DFT results

We ran SCAN+rVV10 on Cs2LaYO4 (P2/m) and found that its ΔE_f is -2.97 eV per atom.

We ran DFT (PBEsol) on Pt2Yb (Fd-3m) (remark: doubtful: two programs disagree under PBEsol) and found that its ΔE_f is -1.13 eV per atom.

When GaNi4Mn4Nb4Si3 (P-43m) is calculated with DFT (PBEsol), the ΔE_f is -0.30 eV per atom.

We ran DFT (PBEsol) on SnMgCa2BaSiO8 (P3) and found that its ΔE_f is -2.70 eV per atom.

When Al3Co2Ti3 (P-62m) is calculated with DFT (PBEsol), the ΔE_f is -0.49 eV per atom.

When HgZn5SSe5 (R3) is calculated with hybrid DFT (HSE06), the ΔE_f is -0.76 eV per atom.

When Sn2SSe (P4/mmm) is calculated with PET-OMAD-S (machine-learned potential), the ΔE_f is -0.44 eV per atom.

When HfNbZn6 (P4/mmm) is calculated with DFT (PBEsol), the ΔE_f is -0.18 eV per atom.

When In3PAsSb (Pm) is calculated with vdW-DF-C09 (remark: doubtful: it includes the strain energy of another functional's geometry), the ΔE_f is -0.11 eV per atom.

When Sb2CuTe4 (P3m1) is calculated with DFT (r2SCAN) (remark: doubtful: it includes the strain energy of another functional's geometry), the ΔE_f is 0.04 eV per atom.

When ZnCd3S2Te2 (Pmm2) is calculated with PET-MAD-S 1.6 (machine-learned potential), the ΔE_f is -0.68 eV per atom.

When Nb6Si2BC (C2/m) is calculated with DFT (r2SCAN), the ΔE_f is -0.70 eV per atom.

When U3Si (I4/mcm) is measured, the formation enthalpy is -22 kcal/mol (298 K). When tetragonal U3Si is calculated with MS-PBEl, the ΔE_f is -0.16 eV per atom.

We ran PBEsol+D3(BJ) on AlSbSSe3 (P1) (remark: doubtful: it includes the strain energy of another functional's geometry) and found that its ΔE_f is -0.27 eV per atom.

When MnPbBaO4 (I4mm) is calculated with DFT (r2SCAN), the ΔE_f is -2.14 eV per atom.

We ran r2SCAN+rVV10 on C6H14Fe2N4O4S2 (P-1) and found that its ΔE_f is -0.23 eV per atom.